DFT results

Compound & Symmetry & System & Theory & Remark & Result \\
\hline
α-cristobalite SiO2(101) with 4.9 single silanols per nm² & - & Cl atom (in Cl4HMoO; bonded to Mo; one of 4 alike) of the adsorbed product of the step O-H* + MoOCl4 → O-MoCl4(OH)*, coverage 0.61 per nm² & r2SCAN+rVV10 & the product may have lower forms & bond length Cl-Mo 2.31 Å; height above the adsorbate-free surface's top heavy atom 1.9 Å \\
monoclinic HfO2 & P21/c & Na on Hf's site, net spin 3 μB at charge +2 and 2 μB at charge +1 & HSE06 hybrid DFT & the spin is unsure; the same atoms are lower as another defect; such values missed their lab check & effective phonon energy (charge +2, along the +2/+1 configuration coordinate) 27 meV; relaxation energy (charge +1, from the geometry of charge +2) 1.58 eV; Huang Rhys factor (charge +1, from the geometry of charge +2) 45; effective phonon energy (charge +1, along the +2/+1 configuration coordinate) 31 meV; emission width at 0 K (electron capture at charge +2) 0.53 eV \\
bare W(110) versus amorphous Si$_3$N$_4$ with surface densities of 4.3 nm⁻² NH$_2$ and 4.3 nm⁻² NH & - & initial uptake of dicarbonyl(methylcyclopentadienyl)(nitrosyl)molybdenum after the inhibitor (dimethylamino)trimethylsilane (100 Pa; a layer with a one-molecule gap in each cell wherever it stays), p$_{precursor}$ = 10 Pa & transition-state theory on r2SCAN+rVV10 (no better than guessing on published processes) & this method missed its lab check on sticking probabilities; first steps on ideal surfaces, not a film's selectivity; one patch of a glass that a learned potential made; the slab has a lower form; this approach missed its lab check on selectivity; uptake on W(110) may be too high & log10 of the uptake rate on W(110) over that on Si3N4 (150 °C) 11.4; log10 of the uptake rate on W(110) over that on Si3N4 (250 °C) 10.3; log10 of the uptake rate on W(110) over that on Si3N4 (350 °C) 9.5 \\
GaN & - & Ir$_\text{i}$, overall spin moment 0 μB when the defect charge is +1, 1 μB when it is 0 & DD-r2SCAN + one-dimensional multiphonon theory with HSE06 coupling & a lower electronic state was found; from an extrapolated curve; depends on where the coupling is taken; such values missed their lab check badly, and real capture can be far faster & direct multiphonon capture cross-section at 300 K (hole capture at charge 0) 3.1e-20 cm² \\
N on O's site in amorphous In-Ga-Zn oxide (In:Ga:Zn = 2:1:3) & - & at an O site originally bonded to Ga at 1.87 Å, Zn at 1.97 Å, Zn at 2.02 Å, Zn at 2.20 Å & DD-PBE0 & a learned potential made the glass; not checked against measurements, and a related check on crystals missed; a single hole may be bound too weakly; one site in one model & transition level below conduction band (+1/0) 1.09 eV; transition level below conduction band (0/-1) 1.12 eV; transition level above valence band (+1/0) 1.92 eV; transition level above valence band (0/-1) 1.89 eV \\
GaP & #216 & ISF lying in the (111) plane, 2% biaxial tensile strain in the plane & PBEsol on r2SCAN geometries & - & step in an electron's potential energy across the fault (going towards the cation face) 0.000 eV \\
bare NiSi(010), in the setting Pnma, whose b is the shortest axis & - & Mo atom (bonded to 6 C, and to Ni of the surface) of intact adsorbed Mo(CO)6, coverage 0.89 per nm² & PBEsol ΔSCF on r2SCAN+rVV10 geometries & not checked against measurements; the thin slab distorts; the surface is metastable, as it has a lower form; at best metastable, as a reacted form is lower; a bond of the surface opens; less sure for a transition metal in a compound & core-level Mo 3d5/2 binding-energy shift (relative to Mo bonded to 6 C in gaseous hexacarbonylmolybdenum, after adding the adsorbate-free surface's work function) -2.00 eV \\
gaseous BF2(NH3)⁺ & - & singlet, cation of: amminedifluoroboron & ωB97X-D3(BJ) & a structure keeps a stray imaginary mode & Hirshfeld charge on the B atom 0.50 e; Hirshfeld charge on each F atom -0.07 e; Hirshfeld charge on the ammine ligand 0.65 e \\
interstitial Ir impurity in hydrogenated silicon carbonitride dielectric (amorphous SiCN:H, [H] = 39 at.%) & - & net charge +2, Fermi energy at midgap, cell average over ground-state sites & PBEsol on r2SCAN geometries & not checked against measurements; the glass is a bond-switching model; the glass settled further in some cells & solution energy (against bulk Ir) 4.47 eV; solution energy (against a free Ir atom) -3.90 eV \\
InGaZnO$_4$ in a low-density amorphous state at 5.24 g/cm³ & - & Zn atom (neighbours O at 1.97, 1.98 and 1.99 Å; nearest metal Ga at 2.89 Å; 1.79 Å from the defect) at an O vacancy holding one H (charge 0; as H on metal; the missing O was bonded to 1 Ga and 2 Zn; nearest metals Ga at 1.7 Å, Zn at 1.8 Å, Zn at 1.8 Å, In at 3.1 Å and Zn at 3.5 Å) & LAK on r2SCAN geometries & a learned potential made the glass; it may ionize in a larger cell; this form is never the stable one in HSE06 & net s spin on the atom (in its PAW sphere) 0.064 electrons; net p spin on the atom (in its PAW sphere) 0.048 electrons; net d spin on the atom (in its PAW sphere) 0.001 electrons \\
interstitial O in amorphous In-Ga-Zn oxide (In:Ga:Zn = 2:3:1) & - & at a site where it rests at charge 0 as a peroxide ion, with O bonded to Ga at 1.94 Å, In at 2.25 Å, Ga at 2.29 Å, and O bonded to In at 2.21 Å, In at 2.35 Å & HSE06 (relaxed in HSE06) & a learned potential made the glass; not checked against measurements, and a related check on crystals missed; one site in one model; a lower form of another sort isn't counted & transition level below conduction band (-1/-2) 1.64 eV; transition level above valence band (-1/-2) 0.94 eV \\
the aqueous cleavage of the Si-Ge bond of SiH(GeH3)(SiH3)-GeH3 (a cluster model of SiGe) by F⁻ & - & 3 further explicit waters, etchant at 1 mol/L, associative path & ωB97M-V/SMD//B3LYP-D4 & this method missed its lab check; ωB97M-V's barriers for Ge and SiGe are far above those from measured etch rates & Gibbs energy barrier at 25 °C (largest rise from the reactants or any minimum reached first) 95.0 kJ/mol; log10 of the Eyring rate per bond in s⁻¹ (25 °C, 1 mol/L of etchant) -3.9; log10 of the second-order Eyring rate constant per bond in L mol⁻¹ s⁻¹ (25 °C, dilute limit) -3.9 \\
an O vacancy with added N near the interface of amorphous SiO2 on amorphous InGaZnO4 & - & 2.2 Å into the amorphous InGaZnO4 from interface 1 & HSE06 hybrid DFT & one site in one model; a metastable level; the glass itself may hold the carrier; this method missed its lab check & transition level above valence band of amorphous InGaZnO4 (0/-1) 1.70 eV \\
amorphous In-Ga-Zn oxide (In:Ga:Zn = 5:1:6) & - & Zn atom (bonded to 3 O and 1 H; to 4 O without the defect; 1.65 Å from the defect) at an O vacancy holding one H (charge -1; as H on metal; the missing O was bonded to 2 In and 2 Zn; nearest metals Zn at 2.0 Å, Zn at 2.1 Å, In at 2.1 Å, In at 2.3 Å and In at 3.7 Å) & r2SCAN meta-GGA & such values missed their lab check; a learned potential made the glass; metals trap two of the electrons, and in HSE06 such forms are almost never as stable as charge +1; includes a lasting rearrangement of the glass & quadrupole coupling C_Q of ⁶⁷Zn 25.0 MHz; field-gradient asymmetry η 0.85 \\
Ru(0001), with a quarter layer of O in hcp hollows (2×2) & - & surface O atom (bonded to Ru, and to C of the adsorbate; 1.0 Å above the adsorbate-free surface's top heavy atom) beside reacted hexafluorobutadiene (split into F (on Ru) and C4F5 (on O and Ru)), coverage 0.99 per nm² & r2SCAN+rVV10 & other products may be lower & bond length O-Ru 2.20 Å; bond length O-C (to the adsorbate) 1.22 Å \\
CoSi$_2$(111)/3C-SiC(111) coincidence interface (Si/Si termination) containing interstitial C & - & areal solute density 1/1.10 nm⁻², commensurate 9:13 surface cells, θ = 13.9°, ε(SiC) = 1.5%, 1.5% & RPBE & the same calculation in r2SCAN missed its lab check; an idealized interface, with no sites tried inside the SiC & Rice-Wang change in the work of separation per solute atom (negative if embrittling) (solute on the CoSi2 fracture surface) 1.08 eV \\
reaction Al(CH3CH(CH2)CH3)2(iPr-amd)* → Al(CH3CH(CH2)CH3)(iPr-amd)* + CH3CH(CH2)CH3* on Al/Co-terminated CoAl(110) & - & iPr-amd: N,N'-diisopropylacetamidinate & harmonic transition-state theory on RPBE//rev-vdW-DF2 & further bonds break past the saddle; the reactant is unbound in this method, so this means little & log10 of the forward rate constant in s⁻¹ (200 °C) 12.7; log10 of the forward rate constant in s⁻¹ (300 °C) 12.8; log10 of the forward rate constant in s⁻¹ (400 °C) 12.8 \\
interstitial K in amorphous ZrO$_2$ & - & Fermi level in the centre of the gap & HSE06 on r2SCAN geometries & not checked against measurements; a learned potential made the glass & most stable charge state 1 e \\
perovskite-type CaTiO$_3$ & - & (111) film at 0% biaxial strain, space group Pmn21, pseudocubic axes a ≤ b ≤ c, single domain at 0 K and fixed strain & DFT (PBEsol) & the same calculation in r2SCAN+rVV10 missed its lab check; functionals disagree over twofold along one direction; functionals disagree on whether it's polar; the cell is polar, so this may be a frozen ferroelectric's response; r2SCAN+rVV10 overestimates undoped CaTiO3's permittivity & lowest principal static permittivity 256; middle principal static permittivity 303; highest principal static permittivity 310 \\
polar orthorhombic ZrO$_2$ whose cation sites are 12.5% Gd and 6.25% Ti, with 3.12% of the O sites vacant to compensate & - & 0 GPa, Zr$_{26}$Gd$_4$Ti$_2$O$_{62}$ quasirandom supercell, single configuration & r2SCAN+rVV10 & not checked against measurements; the polar phase is strongly distorted & lattice constant a 5.239 Å; lattice constant b 5.117 Å; lattice constant c 5.120 Å \\
gaseous ZrCl2(OH)2 & - & name: dichlorodihydroxozirconium & r2SCAN-D4//ωB97X-D3(BJ) & not checked against measurements & vertical ionization energy 10.64 eV; adiabatic ionization energy 10.32 eV; adiabatic electron affinity 0.51 eV; anion vertical detachment energy 1.62 eV \\
gas-phase dissociation Mn(MeCp)(CO)2 → Mn(MeCp)(CO) + CO & - & - & r2SCAN-D4//ωB97X-D3(BJ) & not checked against measurements; a ground state's spin is unsure & bond dissociation energy at 0 K 1.73 eV \\
amorphous In-Ga-Zn oxide (In:Ga:Zn = 1:1:4) & - & Zn atom (bonded to 4 O; 3.55 Å from the defect) at interstitial H (charge -1; as H on metal; nearest metals Ga at 1.6 Å, In at 2.2 Å, Zn at 2.5 Å, In at 3.4 Å and Ga at 3.5 Å) & r2SCAN meta-GGA & such values missed their lab check; a learned potential made the glass; usually not the lowest form at this charge; includes a lasting rearrangement of the glass & quadrupole coupling C_Q of ⁶⁷Zn 9.6 MHz; field-gradient asymmetry η 0.81 \\
the aqueous equilibrium [MoO2(OH)2(H2O)] + C2H5NO2 ⇌ [MoO2(C2H4NO2)(OH)(H2O)] + H2O & - & ligand, in any protonation state: glycinate & PBE0-D3(BJ)/SMD//B3LYP-D4 with 12 explicit outer waters & not checked against measurements, and ωB97M-V/SMD's mean absolute error on binding constants is 1.8 log units & log10 of the equilibrium constant at 25 °C -0.3 \\
CH$_2$ adsorbed on the Si-terminated HfSi(210) surface (b < c < a) & - & - & r2SCAN+rVV10//rev-vdW-DF2 & the same calculation in rev-vdW-DF2 missed its lab check & formation energy (against CH4(g) and H2(g)) 0.60 eV \\
isolated neutral S–W atom pair & - & lowest-energy state found, with respect to the isolated atoms & scalar-relativistic ωB97M-V & not checked against measurements & interaction energy (0.25 Å apart) 10915.9 eV; interaction energy (0.3 Å apart) 6951.7 eV; interaction energy (0.35 Å apart) 4649.0 eV; interaction energy (0.4 Å apart) 3223.2 eV; interaction energy (0.45 Å apart) 2275.6 eV; interaction energy (0.5 Å apart) 1631.8 eV \\
TiSi$_2$(001) (Strukturbericht C54, clean surface) & - & N atom (bonded to H, C and N, and to Ti of the surface) of intact adsorbed benzotriazole, areal coverage of 0.64 per square nanometer & r2SCAN ΔSCF on r2SCAN+rVV10 geometries & its lab check passed, but had no case like this; the thin slab distorts; the surface is metastable, as it has a lower form & core-level N 1s binding energy (from the Fermi level, calibrated to one measured line) 400.71 eV \\
NiAl & #221 & Pt solute, Δμ$_i$ ≤ 0 and vacancy E$_f$ ≥ 0 as the only bounds on the rich limits, no limits from other compounds & PBEsol on r2SCAN geometries & the same calculation in r2SCAN missed its lab check & equilibrium activation energy of diffusion by Ni vacancies, from its most stable site (Ni-rich) 4.13 eV; equilibrium activation energy of diffusion by Ni vacancies, from its most stable site (Al-rich) 2.83 eV \\
the aqueous cleavage of the Ge-O bond of Ge(OH)3-OSi(OH)3 (a cluster model of SiGe's oxide) by acid hydrolysis with H3O⁺ & - & 3 further explicit waters, etchant at 1 mol/L, associative path & r2SCAN-D4/SMD//B3LYP-D4 & this method missed its lab check; the change with temperature is unreliable; probably too high, as the hydronium must stay beside the bond & log10 of the Eyring rate per bond in s⁻¹ (80 °C, 1 mol/L of etchant) 2.6; log10 of the Eyring rate per bond in s⁻¹ (160 °C, 1 mol/L of etchant) 2.3 \\
H-terminated Si$_{0.5}$Ge$_{0.5}$(100)-(2×1) surface with one H per dimer atom & - & etch step (*Ge)(*GeH)(*Si)SiH + H2O(g) + H2O(g) → (*Ge)(*GeH)(*Si)Si(OH) + H2(g) + H2O(g) (H2O replacing H, with a second H2O as the proton's relay), initial Si site coordination: 1 H at 1.49 Å + 1 Si at 2.36 Å + 2 Ge at 2.40/2.45 Å, A$_{cell}$ = 1.22 nm² & r2SCAN+rVV10 & not checked against measurements; one random arrangement of the alloy & co-adsorption energy of both molecules before reaction (negative if bound) -0.67 eV; reaction energy (from the separated reactants to the separated products) -0.62 eV; reaction energy (from the separated reactants to the adsorbed products, before desorption) -1.10 eV; desorption energy of both gaseous products 0.48 eV \\
amorphous Ga-Zn mixed oxide with a molar Ga-to-Zn ratio of 1:2 & - & nearest metal to an H on metal at an O vacancy holding one H (charge +1) & HSE06 on r2SCAN geometries & such values missed their lab check; a learned potential made the glass; some sites include a lasting rearrangement of the glass & size of the quadrupole coupling C_Q of ⁷¹Ga (mean over 4 sites where that is Ga) 22.7 MHz; size of the quadrupole coupling C_Q of ⁷¹Ga (lowest of 4 sites where that is Ga) 9.2 MHz; size of the quadrupole coupling C_Q of ⁷¹Ga (highest of 4 sites where that is Ga) 35.9 MHz; scatter (1σ) of the size of the quadrupole coupling C_Q of ⁷¹Ga (over 4 sites where that is Ga) 12.1 MHz \\
Pd$_3$B & #62 & r2SCAN-optimized geometry with lattice parameters c < a < b & r2SCAN+SOC & - & product ρλ of resistivity and mean free path (constant mean free path, along a) 19.4 ×10⁻¹⁶ Ω m²; product ρλ of resistivity and mean free path (constant mean free path, along b) 11.8 ×10⁻¹⁶ Ω m²; product ρλ of resistivity and mean free path (constant mean free path, along c) 11.6 ×10⁻¹⁶ Ω m²; product ρλ of resistivity and mean free path (constant mean free path, from the conductivity's mean over directions) 13.5 ×10⁻¹⁶ Ω m² \\